DFT results

| compound | symmetry | system | method | remark | result |
|---|---|---|---|---|---|
| SrIr2Ge2 | I4/mmm | - | LAK | - | density of states within about 0.2 eV of the Fermi level 0.237 states/eV per atom |
| ordered Ta₀.₄Nb₀.₆N | P6̄m2, #187 | - | mBEEF | - | density of states within about 0.2 eV of the Fermi level 0.062 states/eV per atom |
| Ti4ZrN4 | I4/m | -1.5% biaxial strain in the (001) plane | DFT-r2SCAN | - | density of states within about 0.2 eV of the Fermi level 0.481 states/eV per atom; energy relative to the unstrained cell 7.914 meV/atom; mean in-plane stress, positive in tension -7.822 GPa |
| YSb | P6₃/mmc, #194 | - | DFT (LDA) | doubtful | density of states within about 0.2 eV of the Fermi level 0.296 states/eV per atom; mean Fermi velocity 4.626 10⁵ m/s |
| AlMg₃Ba₂ | R3̄m, #166 | - | DFT-PBEsol | - | density of states within about 0.2 eV of the Fermi level 0.836 states/eV per atom; shear modulus (Hill average) 16.41 GPa; Young's modulus (Hill average) 41.10 GPa; elastic constant C11 50.47 GPa; elastic constant C12 17.74 GPa; elastic constant C13 15.74 GPa |
| ordered Mo₀.₁₂₅W₀.₈₇₅ | P4/mmm, #123 | - | SCAN+rVV10 | doubtful | density of states within about 0.2 eV of the Fermi level 0.468 states/eV per atom |
| CoDySi₃ | I4mm, #107 | - | LDA+U | - | density of states within about 0.2 eV of the Fermi level 0.329 states/eV per atom; spin polarisation near the Fermi level -5.75 %; largest spin moment on one atom 4.920 μB |
| C15 Co₂Nb | - | +2% equibiaxial strain in (001) | LDA (VWN) | - | density of states within about 0.2 eV of the Fermi level 1.639 states/eV per atom |
| Ru₃W₄ | R3m, #160 | - | r2SCAN+D3(BJ)-ATM+SOC | - | density of states within about 0.2 eV of the Fermi level 0.904 states/eV per atom |
| Pd₂LaCaAs₂ | P3̄m1, #164 | uniaxially strained by +3.6% along [112̄0] | DFT-r2SCAN | - | density of states within about 0.2 eV of the Fermi level 0.285 states/eV per atom; uniaxial stress, positive in tension 3.780 GPa |
| ordered In₀.₆Ga₀.₄Sb | R3m, #160 | - | DFT-PBEsol | - | density of states within about 0.2 eV of the Fermi level 0.041 states/eV per atom |
| Pd₂NiTi | P4/mmm, #123 | external pressure of 9 GPa | r2SCAN+rVV10 | - | density of states within about 0.2 eV of the Fermi level 0.383 states/eV per atom; mean Fermi velocity 2.497 10⁵ m/s |
| Mg₄IrPdLa₂ | Amm2, #38 | - | vdW-DF-cx | - | density of states within about 0.2 eV of the Fermi level 0.599 states/eV per atom |
| InPdRuMg | F4̄3m, #216 | -2.4% equibiaxial strain in (111) | DFT-HSE06 | - | density of states within about 0.2 eV of the Fermi level 0.300 states/eV per atom; mean Fermi velocity 7.773 10⁵ m/s; energy relative to the unstrained cell 18.50 meV/atom; mean in-plane stress, positive in tension -7.942 GPa |
| Ru₂YP₂ | I4/mmm, #139 | - | PBEsol+SOC | - | density of states within about 0.2 eV of the Fermi level 0.385 states/eV per atom |
| ordered TiSi₀.₅Ge₁.₅ | C2, #5 | - | DFT-PBEsol | - | density of states within about 0.2 eV of the Fermi level 0.362 states/eV per atom; Drude plasma energy (mean over directions) 4.944 eV; resistivity times mean free path, ρλ (mean over directions) 13.38 10⁻¹⁶ Ω m² |
| TiCu3 | Pm-3m | - | DFT-PBEsol | - | density of states within about 0.2 eV of the Fermi level 1.464 states/eV per atom; mean Fermi velocity 2.259 10⁵ m/s; spin polarisation near the Fermi level 25.31 %; largest spin moment on one atom 0.542 μB |
| Zr₃TeSe₅ | P31m, #157 | lattice fixed to that of Ti₃TeSe₅ | HSE06+D3(BJ) | - | density of states within about 0.2 eV of the Fermi level 0.169 states/eV per atom |
| CuBaPF | P4/nmm, #129 | - | r2SCAN+rVV10 | - | density of states within about 0.2 eV of the Fermi level 0.333 states/eV per atom |
| SnSi3 | Cmcm | -1.5% biaxial strain in the (100) plane | WC | - | density of states within about 0.2 eV of the Fermi level 0.206 states/eV per atom |
| CaAg5Si | P4/mmm | on the lattice of CaPd5Si | HSE12s | - | density of states within about 0.2 eV of the Fermi level 0.308 states/eV per atom |
| Sn3Ge3Si2 | R3m | - | rSCAN | - | density of states within about 0.2 eV of the Fermi level 0.134 states/eV per atom |
| RhRu₂ | I4/mmm, #139 | - | WC | - | density of states within about 0.2 eV of the Fermi level 0.983 states/eV per atom; mean Fermi velocity 5.301 10⁵ m/s |
| Al₄Ni₃Fe | P4/mmm, #123 | -2.4% equibiaxial strain in (100) | DFT-PBEsol | - | density of states within about 0.2 eV of the Fermi level 0.642 states/eV per atom; energy relative to the unstrained cell 9.619 meV/atom; mean in-plane stress, positive in tension -5.027 GPa |
| AgSbSn | Amm2 | - | OFR2 | - | density of states within about 0.2 eV of the Fermi level 0.379 states/eV per atom; mean Fermi velocity 9.587 10⁵ m/s |
| SnLaZn | I4/mmm, #139 | - | DFT-HSE06 | doubtful: the average over energy may be far from the value at the Fermi level itself, and can even change the other way | density of states within about 0.2 eV of the Fermi level 0.341 states/eV per atom |
| heazlewoodite-type Ni₃Se₂ | - | - | DFT-r2SCAN | - | density of states within about 0.2 eV of the Fermi level 0.419 states/eV per atom; Drude plasma energy (mean over directions) 3.293 eV; Drude plasma energy (in the basal plane) 3.295 eV; Drude plasma energy (along c) 3.289 eV; resistivity times mean free path, ρλ (mean over directions) 18.14 10⁻¹⁶ Ω m²; resistivity times mean free path, ρλ (in the basal plane) 18.08 10⁻¹⁶ Ω m² |
| In₂CuAgNi₂ | P3m1, #156 | -1% equibiaxial strain in (112̄0) | HSEsol | - | density of states within about 0.2 eV of the Fermi level 0.323 states/eV per atom; energy relative to the unstrained cell 1.850 meV/atom; mean in-plane stress, positive in tension -2.045 GPa |
| SnZrNbSe₆ | R3, #146 | - | rVV10 | - | density of states within about 0.2 eV of the Fermi level 0.347 states/eV per atom; shear modulus (Hill average) 17.82 GPa; Young's modulus (Hill average) 45.20 GPa; elastic constant C11 86.74 GPa; elastic constant C12 28.40 GPa; elastic constant C13 13.83 GPa |
| Ga₂InPd₂Sc | P3̄m1, #164 | - | r2SCAN+D3(BJ) | - | density of states within about 0.2 eV of the Fermi level 0.464 states/eV per atom |
| AlInSe₂Te | Cm, #8 | -1.6% equibiaxial strain in (001) | HSE06+D3(BJ) | - | density of states within about 0.2 eV of the Fermi level 0.057 states/eV per atom; energy relative to the unstrained cell 5.232 meV/atom; mean in-plane stress, positive in tension -2.219 GPa |
| Zr₂YN₃ | I4/mmm, #139 | ε_biax = +1% in the (001) plane, all other strains zero | MS-B86bl | - | density of states within about 0.2 eV of the Fermi level 0.272 states/eV per atom; energy relative to the unstrained cell 4.083 meV/atom; mean in-plane stress, positive in tension 5.186 GPa |